Ag1 I1 O6 Sr2 [No. 225] by PBE (remark: doubtful) -> vL (polycrystal) 4.419 km s⁻¹, polycrystalline shear wave velocity 1.502 km s⁻¹, elastic Debye temperature θD 206.2 K
ordered GaP0.25As0.75 [No. 38] by PBEsol+SOC -> direction-averaged hole mass mh (harmonic mean) 0.062 mₑ
B3NPAs [P3m1] by PBE -> theoretical energy band gap 0.30 eV
Mg2ZnO3 [P-3m1], -2.4% biaxial strain in the (0001) plane by rigid-ion Morse (force field) -> cell volume per atom 9.1 A^3/atom
Bi1 Ga1 N4 Sc2 [No. 12] by PBEsol -> CBM effective mass 0.88 mₑ
dhcp cobalt [No. 194] by PBEsol -> lowest zone-center optical phonon frequency (negative if imaginary) 119.3 cm-1
Al1 Ga3 In2 N6 [No. 157], ε_[1-100] = +3%, uniaxial by PBEsol -> CBM effective mass 0.13 mₑ
Al3 As2 P1 [No. 44], ε_[100] = +1%, uniaxial by PBE -> lattice constant a 4.041 Å, length of lattice vector b 11.99 Å, unit-cell parameter c 5.624 Å, density ρ 3.189 g/cm3, average nearest-neighbor distance 2.423 Å, shortest bond length from As to its first coordination sphere 2.478 Å
Ag2 Li1 [No. 10], ε_[010] = +1.5%, uniaxial by LDA (remark: without LO-TO splitting) -> highest Γ-point phonon frequency 385 cm-1
ordered Cd0.75Zn0.25S [No. 8] by PBEsol -> direction-averaged hole mass mh (harmonic mean) 0.344 mₑ
Cu1 Li3 O3 [No. 136], (001) in-plane biaxial strain of +3% by LDA -> theoretical energy band gap 0.89 eV; vs expt.: Cu1 Li3 O3 (phase not stated): band gap = 0.88 eV (298 K, n-type)
CuBF4 (copper(I) tetrafluoroborate) [No. 63], same cell size and shape as NaBF4 by PBE -> average nearest-neighbor distance 1.572 Å
Mg1 O2 Sn1 [No. 99] by PBE+D3(BJ) -> CBM effective mass 0.50 mₑ
chalcopyrite CdGeAs2 [I-42d] by r2SCAN -> cell volume per atom 25.3 A^3/atom
In1 Lu1 O8 Ta2 [No. 3], (001) in-plane biaxial strain of +3% by r2SCAN -> lattice constant a 5.078 Å, length of lattice vector b 5.938 Å, unit-cell parameter c 5.053 Å, density ρ 8.499 g/cm3, average nearest-neighbor distance 1.972 Å, shortest bond length from O to its first coordination sphere 1.895 Å
Hg1 S2 Se2 Zn3 [No. 25] by Stillinger-Weber (force field) -> bulk modulus B 75 GPa